Calculated properties

When YRu4Sn6 in I-42m (r2SCAN structure) is calculated with r²SCAN + spin-orbit coupling, the ⟨vF⟩ is 1.65 ×10⁵ m/s.

When CrGa₄ in No. 229 (geometry optimized at the r²SCAN level) is calculated with LAK, the ⟨vF⟩ is 4.83 ×10⁵ m/s.

When Ge₂LaRh₂ in No. 139 (geometry optimized at the r²SCAN level) is calculated with LAK, the ⟨vF⟩ is 5.68 ×10⁵ m/s.

We ran PBEsol on LaPd3S4 in Pm-3n (r2SCAN structure) and found that its ⟨vF⟩ is 3.41 ×10⁵ m/s.

When LaRu₂Si₂ in No. 139 (geometry optimized at the r²SCAN level) is calculated with HSE06, the ⟨vF⟩ is 7.13 ×10⁵ m/s.

When filled skutterudite BaOs₄Sb₁₂ (geometry optimized at the r²SCAN level) is calculated with LAK, the ⟨vF⟩ is 2.60 ×10⁵ m/s.

We ran HSE06 on GeLi in No. 141 (geometry optimized at the r²SCAN level) and found that its ⟨vF⟩ is 9.66 ×10⁵ m/s.

When Lu5Pt3 in P63/mcm (r2SCAN structure) is calculated with HSE06, the ⟨vF⟩ is 3.59 ×10⁵ m/s.

We ran r²SCAN + spin-orbit coupling on BaMg₄Si₃ in No. 123 (geometry optimized at the r²SCAN level) and found that its ⟨vF⟩ is 3.98 ×10⁵ m/s.

We ran PBEsol on full-Heusler Ga₂IrLi (geometry optimized at the r²SCAN level) and found that its ⟨vF⟩ is 9.01 ×10⁵ m/s.

When V-phase AlSc₂Si₂ (geometry optimized at the r²SCAN level) is calculated with r2SCAN, the ⟨vF⟩ is 5.02 ×10⁵ m/s.

When CoHf₂P in No. 11 (r2SCAN-relaxed structure, b < a < c) is calculated with LAK, the ⟨vF⟩ is 3.92 ×10⁵ m/s.

When InNi₂Ti₂ in No. 136 (geometry optimized at the r²SCAN level) is calculated with r2SCAN, the ⟨vF⟩ is 3.04 ×10⁵ m/s.

When δ′-Ti2N in I41/amd (r2SCAN structure) is calculated with PBEsol, the ⟨vF⟩ is 3.39 ×10⁵ m/s.

We ran PBEsol on Te₂Y in No. 129 (geometry optimized at the r²SCAN level) (remark: without dispersion, so weakly bound layers or chains may lie too far apart) and found that its ⟨vF⟩ is 12.5 ×10⁵ m/s.

When Ca2Pd3Sb4 in I4/mmm (r2SCAN structure) is calculated with LAK, the ⟨vF⟩ is 6.07 ×10⁵ m/s.